{"formula": "4H-carborundum", "sg": "P6_3mc, hexagonal", "case": "H(i)–C(i) center, energetically preferred configuration in each charge state", "xc": "r2SCAN", "remark": "not checked against measurements", "charge-state -1 relaxation volume, Fermi level pinned to the valence band edge [Å3]": 13.9, "ΔV_rel (q = -1, EF = EC) [Å3]": 13.5, "sensitivity of the defect formation energy to biaxial tensile strain in the (001) plane, charge state -1, electron chemical potential at the VBM [meV/%]": -441, "strain sensitivity of the defect formation energy under [100] uniaxial tensile stress, signed minimum over orientations (q = -1, Fermi level at VBM) [meV/%]": -218, "max. dE_f/dε over orientations (uniaxial stress ∥ [100], tensile ε > 0, q = -1, EF = E_VBM) [meV/%]": -136}
{"formula": "monoclinic HfO2", "sg": "P21/c", "case": "F on O's site next to Sn on Hf's site, in its lowest form at each charge", "xc": "DD-r2SCAN", "remark": "not checked against measurements", "charge-state +1 relaxation volume, Fermi level pinned to the valence band edge [Å3]": -1.2, "ΔV_rel (q = +1, EF = EC) [Å3]": 0.0, "sensitivity of the defect formation energy to biaxial tensile strain in the (001) plane, charge state +1, electron chemical potential at the VBM [meV/%]": 47, "strain coefficient of the formation energy for uniaxial stress along [100], tension positive, charge state q = +1, EF = VBM [meV/%]": 46}
{"formula": "diamond cubic Si", "sg": "Fd-3m", "case": "B on Si's site next to interstitial Cr, in its lowest form at each charge", "xc": "DD-r2SCAN", "Ω_rel at q = 0 [Å3]": -8.8, "biaxial strain coefficient of the formation energy, (001) plane, tensile strain positive, charge state q = 0 [meV/%]": 69, "minimum ∂E_form/∂ε over orientations, uniaxial tension along [110] with lateral relaxation, charge state 0 [meV/%]": 23, "strain derivative of the defect formation energy for uniaxial stress along [110] (tensile strain positive), charge state 0, maximum over defect orientations [meV/%]": 42}
{"formula": "wurtzite AlN", "sg": "P63mc", "case": "Ru on Al's site, in its lowest form at each charge", "xc": "HSE06", "remark": "not checked against measurements", "Ω_rel at q = 0 [Å3]": 4.3, "biaxial strain coefficient of the formation energy, (001) plane, tensile strain positive, charge state q = 0 [meV/%]": -178, "minimum ∂E_form/∂ε over orientations, uniaxial tension along [100] with lateral relaxation, charge state 0 [meV/%]": -82, "strain derivative of the defect formation energy for uniaxial stress along [100] (tensile strain positive), charge state 0, maximum over defect orientations [meV/%]": -26}
{"formula": "wurtzite GaN", "sg": "P63mc", "case": "Si on Ga's site next to interstitial H, in its lowest form at each charge", "xc": "r2SCAN", "remark": "not checked against measurements", "Ω_rel at q = 0 [Å3]": -2.5, "biaxial strain coefficient of the formation energy, (001) plane, tensile strain positive, charge state q = 0 [meV/%]": 79, "minimum ∂E_form/∂ε over orientations, uniaxial tension along [100] with lateral relaxation, charge state 0 [meV/%]": 9, "strain derivative of the defect formation energy for uniaxial stress along [100] (tensile strain positive), charge state 0, maximum over defect orientations [meV/%]": 35}